formula & symmetry & system & theory & remark & result \\
\hline
amorphous InGaZnO4 with 6.9 OH per nm² & - & etch step HBr(g) → Br (on 1 Ga) + H (on 1 O) (HBr splitting its H-Br bond, starting over Zn and O), 1.16 nm² cell & ωB97M-V//r2SCAN+rVV10 & not checked against measurements; one patch of a glass that a learned potential made; the surface is metastable, as it has a lower form & ΔE$_{rxn}$ (separated reactants → product) -1.23 eV \\
orthorhombic hafnium dioxide & Pca2$_1$ & interstitial P, each chemical potential set to the energy per atom of the pure element & DFT-HSE06 & a lower state may be missing; an unsure finite-size correction; not checked against measurements & E$_f$(q = +5, E$_F$ = E$_{VBM}$) -9.49 eV \\
Ti at the Σ7 (21-30)[0001] symmetric tilt grain boundary in hcp Ru & - & one solute atom per 0.61 nm² & DFT-PBEsol & only its sign in r2SCAN was checked against measurements; the host has moments that may be an artifact & Rice-Wang change in work of separation per solute atom, solute left in its as-cleaved position (negative if embrittling) 0.17 eV \\
La4B2CI5 & C2/m & r2SCAN structure, axes b < c < a & r2SCAN with spin–orbit coupling & without dispersion, so weakly bound layers or chains may lie too far apart & ρλ product (constant mean free path, from the direction-averaged conductivity) 119 ×10⁻¹⁶ Ω m² \\
In-Zn-O in the amorphous phase (In:Zn at. ratio 1:2) & - & 12 O atoms (those within 4 Å of the defect) at an O vacancy (charge +2; the missing O was bonded to 2 In and 2 Zn; nearest metals In at 2.2 Å, Zn at 2.3 Å, Zn at 2.4 Å, In at 2.6 Å and Zn at 3.4 Å) & DFT-r2SCAN & not checked against measurements; a learned potential made the glass; includes a lasting rearrangement of the glass; without the cell's charged background, about 0.2 eV higher per unit of positive charge & mean initial-state O 1s core-level shift (CLS) in binding energy vs. the same atoms without the defect 0.41 eV \\
gaseous Ru(chd)(CO)3 & - & name: tricarbonyl(1,3-cyclohexadiene)ruthenium & binary-encounter-Bethe (BEB) theory on Hartree-Fock orbitals with an ωB97M-V threshold & not checked against measurements; Hartree-Fock's electronic state may differ from DFT's & σ$_{ion}$ (total, electron impact, 70 eV) 25.4 Å²; σ$_{ion}$ (total, electron impact, 100 eV) 25.4 Å²; σ$_{ion}$ (total, electron impact, 200 eV) 21.0 Å²; σ$_{ion}$ (total, electron impact, 500 eV) 12.7 Å²; σ$_{ion}$ (total, electron impact, 1000 eV) 7.83 Å² \\
methylated amorphous SiO$_2$ with 2.8 × 10¹⁴ Si-CH$_3$/cm² and 1.4 × 10¹⁴ OH/cm² (SiOCH model) & - & reaction O-H* + AlEt3 → O-AlEt2* + C2H6 (AlEt3 = triethylaluminium) at a full inhibitor layer of (dimethylamino)trimethylsilane (bound by SiMe3(NMe2) + H* → SiC3H9* + C2H7N; 0.7 per nm²), in-plane cell area 1.45 nm², pressure of the gas 10 Pa & transition-state theory on ωB97M-V//r2SCAN+rVV10 & not checked against measurements; one patch of a glass that a learned potential made; the slab may have a lower form; with estimated vibrations & Arrhenius E$_a$ of the reaction from the adsorbed state at 250 °C 1.43 eV; common logarithm of the forward reaction rate coefficient (per second, from the adsorbed state) at 250 °C -0.7; base-10 logarithm of the reverse rate coefficient in s⁻¹ at 250 °C -10.0; k$_B$ T² d ln k$_{des}$/dT for the gaseous product at 250 °C 0.25 eV; decadic logarithm of the rate constant for release of the gaseous product from the surface in s⁻¹ at 250 °C 12.5; log10 of the reaction probability per surface collision at 250 °C -11.9 \\
alpha-phase Al$_2$O$_3$ with a clean exposed (0001) plane & - & ordered monolayer of the amine C6H7N (R-NH2 → RNH2*, R = phenyl), 5.11 × 10¹⁴ molecules/cm², 2 per cell & rev-vdW-DF2 & this kind of calculation missed its lab check & height of the monolayer's topmost atom above that of the uncoated surface, excluding hydrogen atoms 5.6 Å \\
diamond cubic elemental silicon & Fd$\bar{3}$m & substitutional N atom, charge state -1, off-center N, free-carrier scattering neglected, defect concentration 1×10²⁰ cm⁻³ & PBEsol (partly with r2SCAN force constants) + T-matrix and Boltzmann transport & the same calculation in r2SCAN missed its lab check on dopants that give free carriers; from a small supercell, whose images affect the defect strongly; sensitive to a small gap between the defect's levels & mean defect-induced phonon scattering rate at 1 THz 0.93 ns⁻¹; mean defect-induced phonon scattering rate at 1.5 THz 7.2 ns⁻¹; mean defect-induced phonon scattering rate at 2 THz 55 ns⁻¹; mean defect-induced phonon scattering rate at 3 THz 150 ns⁻¹; mean defect-induced phonon scattering rate at 4 THz 100 ns⁻¹; mean defect-induced phonon scattering rate at 6 THz 130 ns⁻¹ \\
reaction Ti(N(CH3)2)Cl2* → TiCl2* + N(CH3)2* on Si/Ti-terminated C54-TiSi2(131) (axes a < b < c) & - & - & rev-vdW-DF2 & this method puts whole depositions too far uphill & reaction energy relative to isolated adsorbed species, without coadsorbate interactions 0.22 eV \\
Mn_Al at the NiAl(110)/α-quartz SiO$_2$(0001) coincidence interface with O-terminated SiO$_2$ & - & 1 solute per 1.74 nm², 15:8 surface unit cell match, twist angle 30°, SiO$_2$ strain 2.9% and 0.8% & DFT-r2SCAN & not checked against measurements; an idealized interface, with no sites tried inside the SiO2; the partner has distorted & lowest segregation energy, referenced to a substitutional site in bulk NiAl (negative values favour segregation) -0.48 eV \\
aqueous reaction Si(OH)$_3$-NHSiH$_3$ + F⁻ (Si–N cleavage, SiN_x cluster model) & - & no further explicit waters, etchant at 1 mol/L, associative path & r2SCAN-D4/SMD//B3LYP-D4 & this method missed its lab check; with so few waters the separated reactants lie too high, so the etchant seems too reactive & free energy of the pre-reaction complex with respect to the isolated reactants at 25 °C -47.2 kJ mol⁻¹; Gibbs free energy of the first transition state (Si-F bond formation) relative to the separated reactants at 25 °C -23.6 kJ mol⁻¹; ΔG of the adduct intermediate with respect to the separate reactants at 25 °C -55.3 kJ mol⁻¹; Gibbs energy of the Si–N cleavage/H-transfer transition state TS2 at 25 °C relative to the reactants at infinite separation 15.8 kJ mol⁻¹; Gibbs free energy of the product complex relative to the separated reactants at 25 °C -63.5 kJ mol⁻¹ \\
a 2-atom Ir cluster on β-Si3N4(10-10) with 4.5 NH2 and 4.5 NH per nm² & - & - & r2SCAN+rVV10 & this method missed its lab check; reactions weren't searched for, so a lower one may exist & energy of the surface-bond-breaking configuration relative to the lowest-energy intact configuration -1.01 eV \\
4H-SiC & P63mc & F on C's site next to a vacancy of Si, on the hexagonal site of Si and the quasi-cubic site of C, net spin 1 μB at charge -2 and 0 μB at charge -3, in a metastable form at charge -3 & HISS & such values missed their lab check & Franck–Condon energy E$_{FC}$ in final charge state -2, from the ground-state geometry of initial charge state -3 0.49 eV; S$_{HR}$ in charge state -2, from the geometry of charge state -3 7.5; 1D effective phonon energy ħΩ, charge -2, -2/-3 CCD 59 meV; Franck–Condon energy E$_{FC}$ in final charge state -3, from the ground-state geometry of initial charge state -2 0.51 eV; S$_{HR}$ in charge state -3, from the geometry of charge state -2 7.6; 1D effective phonon energy ħΩ, charge -3, -2/-3 CCD 62 meV \\
wurtzite AlN & P63mc & Ge on Al's site, charge 0, spin 1/2, about Cs symmetry, nucleus: Al with 4 N at 1.86 to 1.89 Å, 3.2 Å from the atom with the most spin & DD-PBE0 on HSE06 geometries & this charge is never the stable one & ²⁷Al C$_Q$ 1.71 MHz; N↑ − N↓ in the atom's Voronoi cell 0.015 electrons \\
Si$_{0.5}$Ge$_{0.5}$(100)-(2×1) slab with one H adsorbed on each atom of the surface dimers & - & reaction Ge-H* + AsH3 → Ge-AsH2* + H2, in-plane cell area 1.22 nm² & optB88-vdW//r2SCAN+rVV10 & r2SCAN+rVV10 missed its lab check on barriers; one random arrangement of the alloy & activation energy from the adsorbed state 1.69 eV; energy of the transition state with respect to the separated reactants 1.42 eV \\
orthorhombic lead zirconium oxide & Pbam & Gd atom occupying a Zr lattice site, each chemical potential set to the energy per atom of the pure element & rev-vdW-DF2 with HSE06 band edges & the guest's 4f shell is frozen; not checked against measurements & defect formation energy with E$_F$ halfway between the VBM and CBM 1.28 eV; favored charge state for the Fermi level at the gap center -1 e \\
amorphous 1:3:2 indium-gallium-zinc oxide & - & Ga atom (bonded to 4 O; 3.76 Å from the defect) at interstitial H (charge +1; as a hydroxyl; nearest metals Ga at 2.4 Å, In at 2.7 Å, In at 2.7 Å, Ga at 3.0 Å and Zn at 3.3 Å) & LAK on r2SCAN geometries & such values missed their lab check; a learned potential made the glass & C_Q (e²qQ/h) of ⁷¹Ga -11.2 MHz \\
organosilicate glass (SiCOH) with CH2 as a quarter of its bridges (modelled as Si32C16O48H32) & - & reaction Si-O + NH3 → Si-NH2 + H-O of one molecule with one Si-O bond, at one 1.62 Å bond picked as typical, with the attacked Si bonded to 4 O, and the leaving O to 2 Si at an angle of 136° to the bond, at the transition state & r2SCAN+rVV10 & the glass is a bond-switching model & net Bader charge of the silicon atom under attack 3.22 e; q$_{Bader}$(leaving O) -1.51 e; QTAIM charge of the molecule's N atom -1.51 e; net Bader charge on the transferring H 0.59 e \\
H atom transfer from adsorbed (CH$_3$)$_3$CN to the Si-terminated (112) surface of tetragonal WSi$_2$, leaving CH$_3$C(CH$_2$)(CH$_3$)N* & - & - & rev-vdW-DF2 & - & length of the breaking C-H bond in the transition state 1.95 Å; TS imaginary mode frequency with a frozen slab (absolute value) 758 cm⁻¹; net charge on the adsorbate at the saddle point (Bader partitioning) -1.93 e; E$_{ZPE}$(TS) − E$_{ZPE}$(IS) -0.20 eV \\
TiF$_4$ on bare CoSi$_2$(111) terminated by a Si-Co-Si trilayer & - & 0.91 intact molecules per nm² & r2SCAN+rVV10 & not checked against measurements & E$_{ads}$ (negative for stable adsorption) -1.05 eV \\
amorphous SiO2 on amorphous InGaZnO4 & - & O atom (bonded to 1 Si at 1.60 Å and 1 In at 2.01 Å with an angle of 136°; 1.5 Å from the defect's centre; 1.1 Å into the amorphous SiO2 from the interface) at interstitial H (charge +1; at the interface) in a stack & r2SCAN ΔSCF on HSE06 geometries & atoms' shifts narrowly missed their lab check; one small model of the interface; includes a wider rearrangement of the stack; includes this model's interface dipole & O 1s core-level shift with respect to the mean binding energy in the interior of a-InGaZnO$_4$ without the defect 1.04 eV \\
perovskite SrTiO3 with 1 Sr vacancy and 1 O vacancy in 4 formula units & - & lowest arrangement found, stress-free, space group P1, pseudocubic axes a ≤ b ≤ c, single domain at 0 K and fixed strain & DFT-PBEsol & the same calculation in r2SCAN+rVV10 missed its lab check; functionals disagree on whether it's polar; seems to include a switch that may be irreversible; the cell is polar, so this may be a frozen ferroelectric's response; omits the quantum motion that keeps real SrTiO3 non-polar & dielectric constant along c between fields of ±1 MV/cm 127; field-induced polarization at 1 MV/cm along c (stiffer field polarity) 3.33 μC cm⁻²; charged energy density at 1 MV/cm along c, in the less polarisable sense 1.52 J/cm³; induced polarization P$_{ind}$ at E = 1 MV/cm (along c, softer polarity) 18.94 μC cm⁻²; stored energy density at 1 MV/cm along c (softer field polarity) 2.81 J/cm³ \\
wurtzite AlN co-doped with B (4.17% of cation sites) and Gd (4.17% of cation sites) & - & 0 GPa, Al$_{44}$B$_2$Gd$_2$N$_{48}$ quasirandom supercell, single configuration & r2SCAN+rVV10 & - & crystal density 3.635 g/cc; effective polar phonon frequency for E ⊥ c 640 cm⁻¹; effective frequency of polar phonons polarised along c 600 cm⁻¹ \\